Q: What does r2SCANh give for Ba3CdTa2O9 (space group No. 164)?
A: The average volume per atom is 14.5 Å³ per atom.

Task: estimate the r2SCAN+D4 result for ZrCl2 (space group No. 2).
Answer: ρ 3.99 g/cc

Task: estimate the r2SCAN+D3 result for CsSb (space group P212121).
Answer: ρ 4.53 g/cc and E_hull (compound itself excluded from the hull) -43 meV/atom
In the lab, it shows a density of 4.58 g/cm³ (X-ray).

Q: What does DFT-HSE06 give for Cr2SiO4 (space group No. 70)?
A: The net spin moment is 0.00 μ_B/atom.

Q: What does DFT-r2SCAN give for La4Mg2PdGe3 (space group Immm)?
A: The average volume per atom is 26.0 Å³ per atom.

Task: estimate the DFT-r2SCAN result for rutile VO2 (space group P42/mnm).
Answer: ρ 4.72 g/cc, E_coh 6.08 eV per atom and D(EF) 0.43 per eV per atom
When it is measured, the density is 4.65 g/cm³ (tetragonal, theoretical density). When VO2 (P21/c) is measured, the cohesive energy is 5.96 eV per atom (heats of formation).

Q: What does r2SCAN+rVV10 give for Cr2Se2BrCl (space group Pmm2)?
A: The enthalpy of formation is -1.05 eV per atom.

Task: estimate the r2SCAN+rVV10 result for BiZnO2I (space group Amm2).
Answer: enthalpy of formation -1.21 eV per atom